Calculated properties

With r²SCAN, we obtain for Sc2AgGa3 (Pmm2) (at 12 GPa) a mean atomic volume of 16.2 Å3/atom.

With r²SCAN, we obtain for HfNb5C3N3 (P3m1) a ρ(300 K) of 71.4 μΩ·cm.

Calculations on ZnAlPS (R3m) with PBEsol yield an average electron effective mass of 0.20 m₀.

With PET-OMAD-S (machine-learned potential), we obtain for ordered InSb0.25P0.75 (Pm-3m, #221) (remark: without LO-TO splitting) a highest Γ-point phonon frequency of 218 1/cm.

Calculations on IrGaGe (F-43m, #216) with HISS yield a mean atomic volume of 16.7 Å3/atom.

Calculations on CsKH2S2 (Pm) (+2% biaxial strain in the (100) plane, other dimensions held) with evGW@r2SCAN yield a calculated E_g of 6.34 eV.

With LDA, we obtain for LiBiTe2 (R-3m, #166) a calculated minimum direct band gap of 0.967 eV.

Calculations on TaMoVCrC2 (P4mm, #99) with PBEsol yield a K_0 of 286 GPa.

With r²SCAN, we obtain for Ge5C3 (Cm, #8) (biaxial ε_∥ = +1%, (001) plane) a cell parameter a of 11.11 Å, a cell parameter along the b axis of 3.444 Å, a c-axis length of 6.187 Å, a calculated density of 5.660 g cm⁻³, an average distance from each atom to its closest neighbor of 1.921 Å and a minimum distance from C to its nearest neighbors of 1.576 Å.

Calculations on GaAl2N3 (Imm2, #44) with r²SCAN yield a transverse elastic wave velocity in the polycrystal of 5.421 km s⁻¹ and a Debye temperature Θ_D from the average sound velocity of 811.9 K.

With HSE06, we obtain for ordered Mg0.25Cd0.25Zn0.5O (Pmm2, #25) a calculated minimum direct band gap of 2.320 eV.

Calculations on Zr2GaAl3 (R-3m) with PBEsol yield a lowest zone-center optical phonon frequency (negative if imaginary) of 113.5 1/cm.

Calculations on BaCa2ZnO4 (Cmmm) with HLE17 yield a hole eff. mass (directional harmonic avg.) of 1.040 m₀.

With PET-OMat-S (machine-learned potential), we obtain for WAgPtNi (I-4m2, #119) a G_Hill of 49.15 GPa, a VRH Young's modulus of 137.1 GPa, an elastic stiffness c11 of 241.1 GPa, an elastic stiffness c12 of 208.4 GPa, an elastic stiffness c13 of 193.0 GPa and an elastic stiffness c33 of 277.4 GPa.

With B3LYP, we obtain for TiSi3O8 (Pmmm) a calculated E_g of 2.99 eV.

With PBEsol, we obtain for Zr2PtPd (Cmmm, #65) a calculated E_g of 0.00 eV.

With HSE06, we obtain for OsSi2 (Fm-3m, #225) (constrained to the FeSi2 lattice) a calculated E_g of 0.00 eV. When unstrained OsSi2 (β-FeSi2 type, orthorhombic, Cmce) is measured, the band gap is 1.4 eV (300 K, indirect).

With r²SCAN, we obtain for Rb2Cd2SSe2 (C2/m) a cell parameter a of 14.38 Å, a cell parameter along the b axis of 4.375 Å, a c-axis length of 8.370 Å, a calculated density of 4.401 g cm⁻³, an average distance from each atom to its closest neighbor of 2.761 Å and a cell angle beta (conventional cell) of 122.9 °.

Calculations on VGa (Cmcm, #63) (biaxial ε_∥ = -1.5%, (001) plane) with PBEsol yield a DOS within ~0.2 eV of E_F of 0.515 states/eV per atom, a mean magnitude of the group velocity on the Fermi surface of 2.848 10⁵ m/s, a total energy per atom referenced to zero strain of 4.865 meV atom⁻¹ and an avg. in-plane stress (+ = tension) of -4.022 GPa.

With r²SCAN, we obtain for CoPSe (Pmn21, #31) a mean atomic volume of 14.9 Å3/atom.

Calculations on Ta3Au (P4/mmm, #123) with PBEsol yield a DOS within ~0.2 eV of E_F of 0.902 states/eV per atom, a mean magnitude of the group velocity on the Fermi surface of 3.686 10⁵ m/s, a ħω_p (directional average) of 4.964 eV, an intraband plasma energy for polarisation parallel to the basal plane of 4.861 eV, a c-axis Drude plasma frequency of 5.163 eV and a ρ × λ (directional average) of 9.366 10⁻¹⁶ Ω m².

With HSE06, we obtain for Zr2Pt2GaSb (I-42d, #122) a cell parameter a of 6.273 Å, a c-axis length of 12.53 Å, a calculated density of 10.29 g cm⁻³, an average distance from each atom to its closest neighbor of 2.679 Å, a minimum distance from Ga to its nearest neighbors of 2.701 Å and a longest Ga bond length in the first coordination shell of 2.701 Å.

Calculations on Hg3MgSSe3 (Pm) with PET-OMat-S (machine-learned potential) yield a G_Hill of 14.76 GPa, a VRH Young's modulus of 39.84 GPa, a highest Γ-point phonon frequency of the simulation cell of 301.4 1/cm, a Poisson's ratio (Voigt–Reuss–Hill average) of 0.349, a longitudinal wave speed c_L in a polycrystal of 3.141 km s⁻¹ and a transverse elastic wave velocity in the polycrystal of 1.512 km s⁻¹.

With rVV10, we obtain for Sc2Se3 (Pnma, #62) a formation energy from the elements of -1.59 eV per atom.